Calculated properties

Task: estimate the OFR2 result for Sc8Te3Se5 in Imm2 (remark: doubtful: it includes the strain energy of another functional's geometry).
Answer: formation energy referenced to the P63/mmc phases of ScTe and ScSe 43.92 meV atom⁻¹